r2SCAN+rVV10 predicts that the band of the O-H stretch of hydrogen-bonded OH bonded to Si (one mode per cell) at the reacting site after the step O-Ru(C5H5)* + H2O + H2O → O-Ru(OH)* + CpH + H2O (earlier: RuCp2 binds at O-H and loses Cp as CpH) on SiO2(101) (α-cristobalite, 4.9 single silanols/nm²) (in-plane cell area of 1.6 nm²) (remark: not checked against measurements; the product may have lower forms) has an infrared intensity per cell for polarization perpendicular to the surface of 130 km/mol.